DFT results

[PET-OMat-S (machine-learned potential)] Al1 B1 Hf1 Ti2 (P4/mmm) (remark: without LO-TO splitting): top zone-centre optical mode = 679 cm-1
[HSE06+D3(BJ)] As1 F6 O2 P1 (P-1), external pressure of 2 GPa (remark: without LO-TO splitting): top zone-centre optical mode = 1231 cm-1
[PET-MAD-S 1.6 (machine-learned potential)] Ag4 Cd1 (Immm): volume per atom = 18.0 A^3/atom
[HSE06 hybrid DFT] Cu5 Pd3 (Cmmm), under uniaxial strain of +1.6% in the [001] direction (remark: doubtful: it relaxed to a cell whose proportions differ from the given one's by over 8%): calculated energy gap = 0.00 eV